r²SCAN run on GeSc5Te4 (I4/m, No. 87) finished: electronic density of states at the Fermi level N(EF) = 0.64 per eV per atom
r²SCAN run on Ga4Mg4Sr5 (I4/m, No. 87) finished: formation energy from the elements = -0.3 eV/atom
r2SCAN with spin–orbit coupling run on Ac3K3S8Zr (R-3m, No. 166) finished: hole-band spin splitting = 0.00 meV, k-linear spin-splitting coefficient of the valence band = 0.00 eV Å, magnitude of the conduction-band spin splitting = 0.00 meV, spin-splitting parameter α of the conduction band = 0.00 eV Å
r2SCAN+rVV10 shifted to the HSE06 gap run on Ba2N2Te (C2/m, No. 12) finished: calculated absorption onset energy minus bandgap = 0.23 eV, energy at which direct absorption first reaches 10 per micrometre = 1.51 eV, absorption coefficient at 589 nm from direct transitions = 34 per μm, theoretical maximum power conversion efficiency of a 0.5 μm thick solar cell from direct absorption = 26.0 %
r2SCAN+rVV10 run on Br3NPu2 (C2/m, No. 12) finished: mh* along b = 2.0 m0, hole effective mass at 14° from the c* axis = 18 m0
r2SCAN+rVV10 shifted to the HSE06 gap run on Al2RaS4 (Cccm, No. 66) finished: refractive index in the long-wavelength limit = 2.03, electronic contribution to the dielectric constant = 4.12, refractive index at 589 nm = 2.08, long-wavelength birefringence = 0.033, birefringence at a wavelength of 589 nm = 0.036, Abbe number = 28
r2SCAN with spin–orbit coupling run on gallium phosphide (P4_2/mnm, No. 136) finished: hole-band spin splitting = 0.00 meV, k-linear spin-splitting coefficient of the valence band = 0.00 eV Å, magnitude of the conduction-band spin splitting = 0.00 meV, spin-splitting parameter α of the conduction band = 0.00 eV Å
r²SCAN run on InZrTaO6 (P-31c) finished: electron DOS mass mde = 1.3 m0, Nc at 300 K = 3.7e+19 cm⁻³, energy separation to the next conduction band = 0.68 eV, mh* = 2.5 m0, density of states effective mass of holes = 6.1 m0, Nv at 300 K = 3.8e+20 cm⁻³
r²SCAN run on AgCaTl (P-6m2, No. 187) finished: lightness (L*) = 83, color coordinate a* = -5, b* coordinate in CIELAB colour space = -3, CIE 1976 a,b chroma = 6
r²SCAN run on La2Rh2In3 (C2/m) finished: volume-normalised absorption cross-section of a small spherical particle in water over 400–700 nm = 15 μm²/μm³, volume-normalised absorption cross-section of a small spherical particle in water over 700–1350 nm = 6.6 μm²/μm³
r²SCAN run on Li3Pa3Se8U (R-3m, No. 166) finished: ρλ product along the least favorable axis = 89.1 ×10⁻¹⁶ Ω m², spin polarization of the current = 100 %
HSE06 run on AlBeH5 (P2_1, No. 4) finished: calculated bandgap = 4.8 eV
r²SCAN run on Ba2O5Tl2 (Pnma, No. 62) finished: mh* along b = 0.53 m0, hole effective mass along a = 0.70 m0, hole eff. mass (c direction) = 0.72 m0
GW (G0W0 from HSE06) run on Ba2CrMoO6 (I4/mmm, No. 139) finished: calculated smallest direct band-gap energy Eg,dir = 1.63 eV, calculated fundamental gap including spin–orbit effects = 1.61 eV, QP weight at the VBM = 0.77, Z factor at the conduction band edge = 0.78
r2SCAN shifted to the HSE06 gap run on Pb4Zr3TiO12 (Cm) finished: refractive index in the long-wavelength limit = 2.32, electronic contribution to the dielectric constant = 5.38, refractive index at 589 nm = 2.40, long-wavelength birefringence = 0.058, birefringence at a wavelength of 589 nm = 0.070, Abbe number = 22
r2SCAN+U run on FeO8V3 (C2, No. 5) finished: net spin moment = 0.2 μB per atom